Simulation summary

According to PW6B95-D3(BJ)//ωB97X-D3(BJ), the gas-phase reaction Ru(tmm)(CO)2 + Si(OH)(NH2)3 → RuH(OSi(NH2)3)(tmm)(CO)2 (second reactant: a molecular model of a silanol on nitride; surface modeled: silicon nitride; tmm: trimethylenemethane) (remark: not checked against measurements) has a transition-state enthalpy relative to the separated reactants at 298 K for the triplet pathway of 208.7 kJ mol⁻¹.

According to RPBE//PBE0-D3(BJ), the gas-phase reaction cyclo[CH(SiH3)CHCHCHCH] → CpH + SiH2 (remark: the same calculation in ωB97M-V missed its lab check on main-group barriers) has a one-step enthalpy of activation, 298 K of 241.9 kJ mol⁻¹.

At the ωB97M-V//PBE0-D3(BJ) level, the gas-phase reaction ZnH(OEt) → ZnH2 + MeCHO (remark: not checked against measurements) shows a Δ‡H at 298 K (one step) of 138.7 kJ mol⁻¹, a one-step Gibbs energy of the transition state relative to the reactants at 298 K and 1 bar of 141 kJ mol⁻¹, a one-step Gibbs energy of the transition state relative to the reactants at 500 K and 1 bar of 141 kJ mol⁻¹ and a one-step Gibbs energy of the transition state relative to the reactants at 700 K and 1 bar of 141 kJ mol⁻¹.

At the PBE0-D3(BJ)//ωB97X-D3(BJ) level, the gas-phase protolysis AlF3 + HCl → AlClF2 + HF (remark: the same calculation in ωB97M-V missed its lab check on activation energies; the saddle lies below the separated products) shows an activation enthalpy at 298 K relative to the separated reactants on the singlet surface of -34.3 kJ mol⁻¹.